compound & system & method & remark & ε(+1/0) − E$_{VBM}$, Si$_{0.5}$Ge$_{0.5}$ [eV] & ε(0/-1) − E$_{VBM}$, Si$_{0.5}$Ge$_{0.5}$ [eV] \\
\hline
N on Ge's site near the interface of pseudomorphic Si0.5Ge0.5 on Si(001) & 3.1 Å into the Si0.5Ge0.5 from interface 1 & HSE06 & one site in one model; this method missed its lab check & 0.01 & 0.32 \\
a regular Si-Si bond with added H near the interface of SiO2 on Si0.5Ge0.5(001) strained to Si & 1.6 Å into the Si0.5Ge0.5 from interface 1 & r2SCAN & one site in one model; a metastable level in HSE06; its depth differs with its charge; the same calculation in HSE06 missed its lab check & 0.16 & 0.09 \\